First-principles data

AgIn2Se4 (P-42m, tetragonal) | r²SCAN+rVV10 | absorptive part of the interband relative permittivity at 3 eV 2.6 | absorptive part of the interband relative permittivity at 5 eV 7.5
Ir3Zn5 (I4/mmm, tetragonal) | r2SCAN | absorptive part of the interband relative permittivity at 3 eV 11 | absorptive part of the interband relative permittivity at 5 eV 7.3
Al4NiRhY2 (Amm2, orthorhombic) | r2SCAN | absorptive part of the interband relative permittivity at 0.5 eV 68 | absorptive part of the interband relative permittivity at 0.75 eV 32 | absorptive part of the interband relative permittivity at 1 eV 23 | absorptive part of the interband relative permittivity at 1.25 eV 23 | absorptive part of the interband relative permittivity at 1.5 eV 25 | absorptive part of the interband relative permittivity at 2 eV 17
Hf2Ni4ZnIn (P-3m1) | r2SCAN | absorptive part of the interband relative permittivity at 3 eV 13 | absorptive part of the interband relative permittivity at 5 eV 8.7
Nb2Ni3Rh3 (Pmmm, orthorhombic) | r2SCAN | absorptive part of the interband relative permittivity at 0.5 eV 28 | absorptive part of the interband relative permittivity at 0.75 eV 28 | absorptive part of the interband relative permittivity at 1 eV 42 | absorptive part of the interband relative permittivity at 1.25 eV 44 | absorptive part of the interband relative permittivity at 1.5 eV 46 | absorptive part of the interband relative permittivity at 2 eV 49
GePtY (P-6m2, hexagonal) | r2SCAN | absorptive part of the interband relative permittivity at 0.5 eV 17 | absorptive part of the interband relative permittivity at 0.75 eV 17 | absorptive part of the interband relative permittivity at 1 eV 17 | absorptive part of the interband relative permittivity at 1.25 eV 13 | absorptive part of the interband relative permittivity at 1.5 eV 16 | absorptive part of the interband relative permittivity at 2 eV 17
Mg7Ni5Y (Imm2, orthorhombic) | r2SCAN | absorptive part of the interband relative permittivity at 3 eV 13 | absorptive part of the interband relative permittivity at 5 eV 4.6
NiTiZn3 (Pm-3m, cubic) | r2SCAN | absorptive part of the interband relative permittivity at 3 eV 15 | absorptive part of the interband relative permittivity at 5 eV 9.4
HfN6Y5 (C2/m, monoclinic) | r2SCAN | absorptive part of the interband relative permittivity at 3 eV 4.5 | absorptive part of the interband relative permittivity at 5 eV 3.9
Pt2RhZn6 (C2/m, monoclinic) | r2SCAN | absorptive part of the interband relative permittivity at 0.5 eV 82 | absorptive part of the interband relative permittivity at 0.75 eV 37 | absorptive part of the interband relative permittivity at 1 eV 27 | absorptive part of the interband relative permittivity at 1.25 eV 25 | absorptive part of the interband relative permittivity at 1.5 eV 20 | absorptive part of the interband relative permittivity at 2 eV 16
Ag4GeMg5 (P4/mmm, tetragonal) | r2SCAN | absorptive part of the interband relative permittivity at 3 eV 4.6 | absorptive part of the interband relative permittivity at 5 eV 2.9
Cu3Hf2Ni (P4mm, tetragonal) | r2SCAN | absorptive part of the interband relative permittivity at 3 eV 20 | absorptive part of the interband relative permittivity at 5 eV 11